Simulation summary

- a free-standing (101) film of 8 cation layers cut from polar orthorhombic (Pca21) Hf0.5Zr0.5O2, polar axis c, Hf and Zr in alternate planes, bare: r²SCAN+rVV10 (remark: not checked against measurements) effective co-ordination number of cation layer 1, counting inwards from the face with positive bound polarisation charge 5.2, effective co-ordination number of cation layer 2, counting inwards from the face with positive bound polarisation charge 6.6, effective co-ordination number of cation layer 3, counting inwards from the face with positive bound polarisation charge 6.7, effective co-ordination number of cation layer 4, counting inwards from the face with positive bound polarisation charge 6.6, effective co-ordination number of cation layer 5, counting inwards from the face with positive bound polarisation charge 6.5, effective co-ordination number of cation layer 6, counting inwards from the face with positive bound polarisation charge 6.5
- freestanding (011)-oriented ZrO$_2$ thin film 8 cation layers thick, cut from the ferroelectric orthorhombic Pca2_1 phase, polar axis c, with 1 × (O replaced by 2 Cl) on each face per 38 Å² cell, faces named by its polarization as cut: r²SCAN+rVV10 (remark: not checked against measurements; the film left that phase as it relaxed, and what it became depends on the search) effective co-ordination number of cation layer 1, counting inwards from the face with positive bound polarisation charge 5.8, effective co-ordination number of cation layer 2, counting inwards from the face with positive bound polarisation charge 6.8, effective co-ordination number of cation layer 3, counting inwards from the face with positive bound polarisation charge 6.4, effective co-ordination number of cation layer 4, counting inwards from the face with positive bound polarisation charge 6.4, effective co-ordination number of cation layer 5, counting inwards from the face with positive bound polarisation charge 6.4, effective co-ordination number of cation layer 6, counting inwards from the face with positive bound polarisation charge 6.4